Computed values

Compound, Theory, Remark, Result
"SiS₂ (110)/Sr₂Ta₂O₇ (010), coincidence cell 2", r2SCAN+rVV10, -, work of separation (WoS) 0.278 J/m2; minimum distance across the interface d_min 2.80 angstrom; interface dipole potential step ΔV -0.278 eV
P63/mmc MoS2(0001) on Pnma YScO3(110), r2SCAN+rVV10, -, work of separation (WoS) 0.397 J/m2; minimum distance across the interface d_min 3.01 angstrom; interface dipole potential step ΔV 0.366 eV
R-3 CaMgC2O6(10-14) on I4/mmm SrO2(001), r2SCAN+rVV10, -, work of separation (WoS) 0.405 J/m2; minimum distance across the interface d_min 2.47 angstrom; interface dipole potential step ΔV 0.272 eV
LaBr₃ (101̄0)/InP (110), r2SCAN+rVV10, -, work of separation (WoS) 0.233 J/m2; minimum distance across the interface d_min 2.78 angstrom; interface dipole potential step ΔV 0.0569 eV
Ga (111)/Nb₄AlC₃ (0001), r2SCAN+rVV10, -, work of separation (WoS) 3.40 J/m2; minimum distance across the interface d_min 2.69 angstrom; work function of Ga minus that of Nb₄AlC₃ -0.137 eV
Fm-3m Al(100) on P21/m Bi2In4S9(100), r2SCAN+rVV10, this method failed a lab check: work of separation, work of separation (WoS) 0.470 J/m2
Au (111)/Ca₃VN₃ (010), r2SCAN+rVV10, this method failed a lab check: work of separation, work of separation (WoS) 1.24 J/m2
"SiS₂ (110)/cubic HfO₂ (110), coincidence cell 2", r2SCAN+rVV10, -, work of separation (WoS) 0.288 J/m2; minimum distance across the interface d_min 2.84 angstrom; interface dipole potential step ΔV -0.669 eV
NaInSe₂ (101̄4)/CaF₂ (110), r2SCAN+rVV10, -, work of separation (WoS) 0.640 J/m2; minimum distance across the interface d_min 2.24 angstrom; interface dipole potential step ΔV 1.30 eV
"Pa-3 SrN2O6(110) on Fd-3m Ge(110), fit 2", r2SCAN+rVV10, -, work of separation (WoS) 0.561 J/m2; minimum distance across the interface d_min 1.72 angstrom; interface dipole potential step ΔV -0.251 eV
ZrSe₃ (001)/Bi₂O₂Se (103), r2SCAN+rVV10, -, work of separation (WoS) 0.342 J/m2; minimum distance across the interface d_min 3.22 angstrom; interface dipole potential step ΔV -0.169 eV
PtIn₂ (110)/GeF₂ (011), r2SCAN+rVV10, this method failed a lab check: work of separation, work of separation (WoS) 0.389 J/m2
Cu (100)/hexagonal GaN (112̄0), r2SCAN+rVV10, this method failed a lab check: work of separation, work of separation (WoS) 1.84 J/m2
I4/mmm La2O2Te(101) on F-43m GaAs(110), r2SCAN+rVV10, -, work of separation (WoS) 0.358 J/m2; minimum distance across the interface d_min 3.15 angstrom; interface dipole potential step ΔV -0.955 eV
Pt₂Ge₃ (100)/α-W (110), r2SCAN+rVV10, -, work of separation (WoS) 3.98 J/m2; minimum distance across the interface d_min 2.48 angstrom; work function of Pt₂Ge₃ minus that of W -0.246 eV
Na (110)/NbSe₂ (0001), r2SCAN+rVV10, -, work of separation (WoS) 1.47 J/m2; minimum distance across the interface d_min 2.67 angstrom; work function of Na minus that of NbSe₂ -2.83 eV
FeCo (110)/A15 W (110), r2SCAN+rVV10, -, work of separation (WoS) 4.80 J/m2; minimum distance across the interface d_min 2.36 angstrom; work function of FeCo minus that of W 0.201 eV
PbZrO₃ (001)/RuP₂ (101), r2SCAN+rVV10, -, work of separation (WoS) 1.70 J/m2; minimum distance across the interface d_min 1.69 angstrom; interface dipole potential step ΔV -1.60 eV
"I4/mmm Ba2ZnN2(001) on P63/mmc MoSe2(0001), fit 2", r2SCAN+rVV10, -, work of separation (WoS) 0.650 J/m2; minimum distance across the interface d_min 3.43 angstrom; interface dipole potential step ΔV -2.73 eV
"AgAlS₂ (110)/CaF₂ (110), coincidence cell 3", r2SCAN+rVV10, -, work of separation (WoS) 0.844 J/m2; minimum distance across the interface d_min 1.73 angstrom; interface dipole potential step ΔV 2.68 eV
TiW (100) [bcc (100)]/6H SiC (101̄0), r2SCAN+rVV10, this method failed a lab check: work of separation, work of separation (WoS) 4.63 J/m2
tetragonal GeO₂ (100)/BaMg₂P₂ (101̄1), r2SCAN+rVV10, -, work of separation (WoS) 0.705 J/m2; minimum distance across the interface d_min 1.96 angstrom; interface dipole potential step ΔV 2.10 eV
CdTe (110)/Sr₄As₂O (001), r2SCAN+rVV10, -, work of separation (WoS) 0.490 J/m2; minimum distance across the interface d_min 2.73 angstrom; interface dipole potential step ΔV 1.35 eV
KNO₃ (112̄0)/CdTe (110), r2SCAN+rVV10, -, work of separation (WoS) 0.234 J/m2; minimum distance across the interface d_min 2.44 angstrom; interface dipole potential step ΔV -1.15 eV